Computed values

* RuAl₂ (I4/mmm), [110] axis strained uniaxially by +1%: GGA-PBEsol R at 589 nm 44.50 %, 589 nm refractive index 4.832, extinction coefficient at 589 nm 0.901, 193 nm refractive index 2.152, extinction coefficient at 193 nm 2.945
* TiWNi2Si2 (P21/m): r²SCAN R at 589 nm 52.33 %, 589 nm refractive index 3.582, extinction coefficient at 589 nm 3.010, 193 nm refractive index 1.897, extinction coefficient at 193 nm 2.021
* TaAg (Pm3̄m): OFR2 R at 589 nm 53.91 %, 589 nm refractive index 2.435, extinction coefficient at 589 nm 3.055, 193 nm refractive index 2.160, extinction coefficient at 193 nm 2.475
* TiRuAl₃ (P3m1): MS-PBEl R at 589 nm 49.66 %, 589 nm refractive index 3.355, extinction coefficient at 589 nm 2.773, 193 nm refractive index 1.517, extinction coefficient at 193 nm 2.466
* Tl₂GeClBr₃ (Immm): r²SCAN R at 589 nm 20.52 %, 589 nm refractive index 2.635, extinction coefficient at 193 nm 1.563, strong-absorption edge at α = 10 × 10⁴ cm⁻¹ 2.457 eV
* YScIn₂N₄ (I4̄m2), lattice parameters set to YScGa₂N₄ values: HSE06+BSE R at 589 nm 22.90 %, 589 nm refractive index 2.836
* In4Al2Sb3As3 (P-4m2): r²SCAN R at 589 nm 37.24 %, 589 nm refractive index 3.945, 193 nm refractive index 0.932, extinction coefficient at 193 nm 2.308
* GeMg₄O₅ (I4/mmm): mBJ (remark: doubtful) R at 589 nm 13.34 %
* SrPd₃Cu₂ (P6/mmm), lattice parameters set to SrPd₃Au₂ values: r²SCAN R at 589 nm 59.03 %, 589 nm refractive index 2.499, extinction coefficient at 589 nm 3.487, 193 nm refractive index 0.948, extinction coefficient at 193 nm 1.319
* MnNiS2 (P-4m2): rev-vdW-DF2 R at 589 nm 42.17 %, 589 nm refractive index 2.802, extinction coefficient at 589 nm 2.219, 193 nm refractive index 1.546, extinction coefficient at 193 nm 1.617
* WMoPd₄ (P4/mmm), strained +1.5% in shear between [001] and [110]: r²SCAN R at 589 nm 62.78 %, 589 nm refractive index 2.380, extinction coefficient at 589 nm 3.762, 193 nm refractive index 1.070, extinction coefficient at 193 nm 2.421
* AuBi₂S₃F (P2₁/m): GGA-PBEsol R at 589 nm 43.73 %, 589 nm refractive index 3.547, 193 nm refractive index 1.240, extinction coefficient at 193 nm 1.954
* 8H-SiC, strained +1.8% in shear between [112̄0] and [11̄00]: G0W0+BSE R at 589 nm 21.08 %, 589 nm refractive index 2.698 [experiment: unstrained SiC (moissanite, P63mc): refractive index 2.69 (single crystal)]
* Hf₄N₂AsS (P6̄m2): r²SCAN R at 589 nm 54.75 %, 589 nm refractive index 3.142, extinction coefficient at 589 nm 3.258, 193 nm refractive index 1.995, extinction coefficient at 193 nm 1.601
* Ga₆P₂AsSb₃ (P3m1): r²SCAN R at 589 nm 37.45 %, 589 nm refractive index 4.109, extinction coefficient at 589 nm 0.422, 193 nm refractive index 1.107, extinction coefficient at 193 nm 2.609
* γ-GeTe (Pnma), at 4 GPa: mBEEF R at 589 nm 79.78 %, 193 nm refractive index 1.909, extinction coefficient at 193 nm 1.831 [experiment: GeTe (distorted rock-salt, R3m) at ambient pressure: refractive index 6 (electronic part, low-frequency (long-wavelength) limit)]
* YO₂ (I4₁/amd): GGA-PBEsol R at 589 nm 36.04 %, 589 nm refractive index 1.015, extinction coefficient at 589 nm 1.512, 193 nm refractive index 2.186, extinction coefficient at 193 nm 0.104
* GaSb3S3Te3 (Pm), -0.5% uniaxial strain along [010]: rev-vdW-DF2 R at 589 nm 59.39 %, 589 nm refractive index 4.430, extinction coefficient at 589 nm 3.761, 193 nm refractive index 1.306, extinction coefficient at 193 nm 1.678
* ZrFeGa₅ (P4/mmm): revTPSS R at 589 nm 48.81 %, 589 nm refractive index 4.082, extinction coefficient at 589 nm 2.464, 193 nm refractive index 1.260, extinction coefficient at 193 nm 2.909
* TaFeGa₅ (P4/mmm): r²SCAN R at 589 nm 50.36 %, 589 nm refractive index 3.412, extinction coefficient at 589 nm 2.834, 193 nm refractive index 1.578, extinction coefficient at 193 nm 3.223
* NiBi₂O₆ (Pnnm): r²SCAN R at 589 nm 20.49 %, 589 nm refractive index 2.301, extinction coefficient at 589 nm 0.824, 193 nm refractive index 1.571, extinction coefficient at 193 nm 0.965
* Al2NP (R3m), +1.6% biaxial strain in the (10-10) plane: rev-vdW-DF2 R at 589 nm 24.61 %, 589 nm refractive index 2.960, extinction coefficient at 589 nm 0.156, 193 nm refractive index 2.173, extinction coefficient at 193 nm 2.215
* Ta₂VO₆ (P4₂/mnm), +3% (001) biaxial strain: GGA-PBEsol (remark: not the ground state) R at 589 nm 11.81 %, 589 nm refractive index 1.753, 193 nm refractive index 1.972
* Ti₄NbGa₃ (I4/mmm): r²SCAN R at 589 nm 55.48 %, 589 nm refractive index 3.731, extinction coefficient at 589 nm 3.337, 193 nm refractive index 1.361, extinction coefficient at 193 nm 2.471
* NiAs-type ScTe (P63/mmc), -0.5% biaxial strain in the (10-10) plane: r²SCAN R at 589 nm 21.31 %, 589 nm refractive index 1.807, extinction coefficient at 589 nm 1.143, 193 nm refractive index 1.964, extinction coefficient at 193 nm 2.295
* NaLiRu2O6 (C2): GGA-PBEsol R at 589 nm 20.31 %, 589 nm refractive index 2.212, extinction coefficient at 589 nm 0.887, 193 nm refractive index 2.210, extinction coefficient at 193 nm 1.908
* Ti₅TaSiC₃ (P3m1): MN15-L R at 589 nm 51.62 %, 589 nm refractive index 3.070, extinction coefficient at 589 nm 2.969, 193 nm refractive index 1.685, extinction coefficient at 193 nm 1.978
* SrO₄ (C2/c), strained +3.6% in shear between [100] and [010]: LAK R at 589 nm 88.69 %, 589 nm refractive index 0.038, extinction coefficient at 589 nm 0.524, 193 nm refractive index 1.582, extinction coefficient at 193 nm 0.274
* TiW₂Mn (P4/nmm), +2.4% (001) biaxial strain: DFT-LDA R at 589 nm 61.97 %, 589 nm refractive index 4.152, extinction coefficient at 589 nm 4.138, 193 nm refractive index 0.882, extinction coefficient at 193 nm 2.854
* RbCuGaF₆ (P312): r²SCAN R at 589 nm 3.259 %, 589 nm refractive index 1.440, extinction coefficient at 589 nm 0.016, 193 nm refractive index 1.441, extinction coefficient at 193 nm 0.015
* TiAsSe₄ (P2/m): r2SCAN+D3(BJ) R at 589 nm 35.98 %, 589 nm refractive index 2.924, extinction coefficient at 589 nm 1.695, 193 nm refractive index 0.686, extinction coefficient at 193 nm 2.155
* V₂Ga (Cmcm): r²SCAN (remark: doubtful: the cells may differ in a second way, such as a distortion that only some of them made, so their differences needn't come from the stated change) R at 589 nm 56.04 %, 589 nm refractive index 4.030, 193 nm refractive index 1.905, extinction coefficient at 193 nm 2.432